Calculated properties

We ran ωB97X-D3(BJ) on gaseous TiCl4(CO) (name: carbonyltetrachlorotitanium) and found that its Hirshfeld charge on the Ti atom is 0.39 e, its least positive Hirshfeld charge on one Cl atom is -0.12 e, its most positive Hirshfeld charge on one Cl atom is -0.11 e and its Hirshfeld charge on the carbonyl ligand is 0.10 e. We ran ωB97X-D3(BJ) on gaseous Ti(OtBu)2⁻ (doublet, anion of: bis(tert-butoxo)titanium) and found that its Hirshfeld charge on the Ti atom is -0.12 e, its Hirshfeld charge on each tert-butoxo ligand is -0.44 e, its Hirshfeld spin population on the Ti atom is 1.03 and its Hirshfeld spin population on each tert-butoxo ligand is -0.02. We ran ωB97X-D3(BJ) on gaseous TiCpH3 (name: (cyclopentadienyl)trihydridotitanium) and found that its Hirshfeld charge on the Ti atom is 0.37 e, its Hirshfeld charge on the cyclopentadienyl ligand is 0.11 e and its Hirshfeld charge on each lone H on the central Ti is -0.16 e. When gaseous TiCl2(NMe2)⁻ (triplet, anion of: dichloro(dimethylamido)titanium) is calculated with ωB97X-D3(BJ), the Hirshfeld charge on the Ti atom is 0.17 e, the Hirshfeld charge on each Cl atom is -0.41 e, the Hirshfeld charge on the dimethylamido ligand is -0.34 e, the Hirshfeld spin population on the Ti atom is 1.86, the Hirshfeld spin population on each Cl atom is 0.05 and the Hirshfeld spin population on the dimethylamido ligand is 0.03. When gaseous Ti(OMe)3(SMe)⁺ (doublet, cation of: (methanethiolato)trimethoxotitanium) is calculated with ωB97X-D3(BJ), the Hirshfeld charge on the Ti atom is 0.66 e, the least positive Hirshfeld charge on one methoxo ligand is -0.05 e, the most positive Hirshfeld charge on one methoxo ligand is -0.03 e, the Hirshfeld charge on the methanethiolato ligand is 0.46 e, the Hirshfeld spin population on the Ti atom is 0.01 and the lowest Hirshfeld spin population on one methoxo ligand is 0.00. We ran ωB97X-D3(BJ) on gaseous TiCl2I⁺ (singlet, cation of: dichloroiodotitanium) and found that its Hirshfeld charge on the Ti atom is 0.69 e, its Hirshfeld charge on each Cl atom is 0.04 e and its Hirshfeld charge on the I atom is 0.23 e. When gaseous Ti(NEtMe)3 (name: tris(ethylmethylamido)titanium) is calculated with ωB97X-D3(BJ), the Hirshfeld charge on the Ti atom is 0.43 e, the Hirshfeld charge on each ethylmethylamido ligand is -0.14 e, the Hirshfeld spin population on the Ti atom is 0.96 and the Hirshfeld spin population on each ethylmethylamido ligand is 0.02. When gaseous TiCl(NMe2)2⁻ (triplet, anion of: chlorobis(dimethylamido)titanium) is calculated with ωB97X-D3(BJ) (remark: a ground state's spin is unsure), the Hirshfeld charge on the Ti atom is 0.20 e, the Hirshfeld charge on the Cl atom is -0.43 e, the least positive Hirshfeld charge on one dimethylamido ligand is -0.40 e, the most positive Hirshfeld charge on one dimethylamido ligand is -0.38 e, the Hirshfeld spin population on the Ti atom is 1.82 and the Hirshfeld spin population on the Cl atom is 0.04.